First-principles data

[r2SCAN+rVV10] FePS (P21/c): computed widest gap near the Fermi level = 0.686 eV, computed gap between filled and empty levels = 0.686 eV; vs lab value: band gap = 0.25 eV (arsenopyrite type, ceramic, thermal gap, from resistivity above 500 K, resistivity vs temperature)
[vdW-DF-cx] Hf1 Nb2 Si2 Zr1 (I4mm), Bi incorporated on the Si sublattice (Bi_Si) (next to 4 Hf, 4 Nb and 1 Zr), 1 out of 10: density of states within about 0.4 eV of the Fermi level = 0.478 states/eV per atom
[DFT-PBEsol] CaRhN (P42/mmc), Ga substituting for Rh, 1 in 8: substitution energy = 0.42 eV
[DFT-HSE06] Ti6RuFe, (100) film, about 11 Å thick ({110} on the underlying tetragonal axes), with Co for the outermost Fe: work function = 4.13 eV